Simulation summary

A neutral Ba interstitial in Ba2SrBr6 in P31m (27-atom cell, from the pure elements) was studied in PBEsol (remark: doubtful), where its formation energy E_f equals 2.35 eV.

Within PBEsol, a neutral Ta-on-Mo antisite in Ta3Mo in Fm-3m (32-atom cell, Ta-rich) is found to have a formation energy E_f of -0.01 eV.

Within MACE-MPA-0 (machine-learned potential), neutral antisite In on the Al sublattice (InAl) (site 2 of 2) in ScIn2Al2N5 in Cm (30-atom cell, from the pure elements) is found to have a formation energy E_f of 2.96 eV.

A neutral Y vacancy in Mg3Y3Au2Ga in P-62m (27-atom cell, from the pure elements) was studied in mBEEF (remark: doubtful: it includes the strain energy of another functional's geometry), where its formation energy E_f equals 2.85 eV.

Within MACE-MPA-0 (machine-learned potential), a neutral Cu vacancy (site 3 of 3) in TaNbCu2Al2 in Amm2 (36-atom cell, from the pure elements) is found to have a formation energy E_f of 1.54 eV.

A neutral Cu vacancy (VCu) (site 3 of 5) in AuCu5Sn5Bi in P1 (24-atom cell, from the pure elements) was studied in HSE06 (remark: doubtful: it includes the strain energy of another functional's geometry), where its formation energy E_f equals 0.31 eV.

Within r²SCAN, a neutral Au vacancy (VAu) in LaAuBi in P63/mmc (36-atom cell, from the pure elements) is found to have a formation energy E_f of 0.81 eV.

Neutral antisite Te on the Pd sublattice (TePd) in Li2PdTeO6 in R3 (40-atom cell, from the pure elements) was studied in HSE06, where its formation energy E_f equals -0.06 eV.

Within PBEsol, neutral antisite P on the Be sublattice (PBe) in SrBe2P2 in I4/mmm (25-atom cell, from the pure elements) is found to have a formation energy E_f of 3.24 eV.

Within r²SCAN, a neutral F vacancy (VF) (5-fold site) in Rb2GeF6 (rubidium hexafluorogermanate) in P63mc (36-atom cell, from the pure elements) is found to have a formation energy E_f of 5.38 eV.

A neutral As vacancy (site 3 of 6) in Ga5BAs6 in Cm (72-atom cell, from the pure elements) was studied in PBEsol (remark: doubtful), where its formation energy E_f equals 2.54 eV.

Within PBEsol, a neutral F vacancy (site 1 of 3) in ScMnF5 in C2/c (28-atom cell, from the pure elements) is found to have a formation energy E_f of 6.16 eV.